Calculated properties

Calculations on In2Ga2N3As in #25 (+1.5% biaxial strain in the (100) plane, other dimensions held) with MACE-MPA-0 (machine-learned potential) yield a strain energy E_s of 4.963 meV/atom and an average in-plane normal stress (+ tensile, − compressive) of 3.155 GPa.